InLaScZn (space group F4̄3m) by hybrid DFT (HSE06) → ΔHf -0.43 eV atom⁻¹
LiO₂Y (space group P6₃/mmc) by MACE-MPA-0 (machine-learned potential) → ΔHf -2.97 eV atom⁻¹